When AlScO3 [No. 11] is calculated with evGW0@r2SCAN, the calculated smallest direct gap is 7.300 eV.

We ran DD-r2SCANH on Ca2AgO6I [No. 146] (+4.5% uniaxial strain along [1-100], other dimensions held) and found that its calculated smallest direct gap is 4.216 eV.

We ran HSE06 hybrid DFT on rhombohedral Ca3SiO5 [R3m] (+1% uniaxial strain along [0001]) and found that its calculated smallest direct gap is 4.852 eV.

When In2Ga4AlP7 [No. 44] is calculated with optB88-vdW, the calculated smallest direct gap is 1.262 eV.

Experiment gives unstrained ZnS (sphalerite, F-43m) a band gap of 3.6 eV. When zinc-blende ZnS (-0.8% biaxial strain in the (110) plane) is calculated with vdW-DF3-opt1, the calculated smallest direct gap is 2.023 eV.

We ran HSEsol on B2CSe [No. 122] (on the lattice of B2CS) and found that its calculated smallest direct gap is 1.427 eV.

When InGeSbS [P3m1] is calculated with HSE06+D3(BJ) (remark: doubtful: the cell may not be fully relaxed), the calculated smallest direct gap is 0.681 eV and the hole mass (harmonic mean over directions) is 0.191 m_e.

We ran GW (G0W0@r2SCAN) on ordered In0.4Al0.6P [No. 160] (on the lattice of In2Al3As5) and found that its calculated smallest direct gap is 1.979 eV.